Simulation summary

Sr₃ZrIrO₇ (space group I4mm, no. 107); DFT-HSE06; magnetic moment per atom 0.08 μB/atom
Ca₃CoO₄F (space group I4/mcm, no. 140); DFT-r2SCAN; magnetic moment per atom 0.00 μB/atom
Mn3Al (space group I4/mmm); DFT-PBE; magnetic moment per atom 0.41 μB/atom
CoPt2Ni (space group Pmm2); DFT-r2SCAN; magnetic moment per atom 0.91 μB/atom
LaTiSc₂O₆ (space group P3̄m1, no. 164); DFT-PBEsol; magnetic moment per atom 0.10 μB/atom
NaLi₂V₆O₁₂ (space group P3̄, no. 147); PBE+U; magnetic moment per atom 0.43 μB/atom
Cd₂Mn₂SeTe₃ (space group Cm, no. 8); DFT (LDA); magnetic moment per atom 1.25 μB/atom
Hg₅MnSe₂Te₄ (space group Cm, no. 8); DFT (LDA); magnetic moment per atom 0.41 μB/atom
half-Heusler IrMnSb (space group F4̄3m, no. 216); WC; magnetic moment per atom 1.02 μB/atom; vs observed: saturation moment per atom 1.27 μB (C1_b half-Heusler)
CsAg₂Fe₂F₇ (space group I4/mmm, no. 139); DFT-r2SCAN; magnetic moment per atom 0.00 μB/atom
ZrMn₆Al₆ (space group Immm, no. 71); DFT-PBE; magnetic moment per atom 0.00 μB/atom
alpha-MnS (space group Fm3̄m, no. 225), (001) plane strained biaxially by +2.4%, remaining dimensions unchanged; rev-vdW-DF2 (remark: not the ground state); magnetic moment per atom 2.20 μB/atom
TiVO₄ (space group I4̄m2, no. 119), (001) plane strained biaxially by +3.6%, remaining dimensions unchanged; DFT-r2SCAN; magnetic moment per atom 0.17 μB/atom
LaTiAl2O6 (space group I-42m); DFT (LDA); magnetic moment per atom 0.10 μB/atom
Ba2TiMnO6 (space group P4/mmm); DFT-r2SCAN (remark: not the ground state); magnetic moment per atom 0.31 μB/atom
CsKMoF₆ (space group F4̄3m, no. 216); PW91; magnetic moment per atom 0.22 μB/atom